Compound, Symmetry, Case, Functional, Spread in the absorption edge across light polarizations [eV], Absorption coefficient at 589 nm [per μm], Theoretical maximum solar cell efficiency for a film 500 nm thick [%], ε_∞ (IPA), Abbe no.
ZrTiTa4O8N4, P-1, "gap: own, wavelength: 589, thickness: 500", r2SCAN with independent particles and r2SCANh's gap, 0.07, 0.00, 0.8, 6.59, 17.7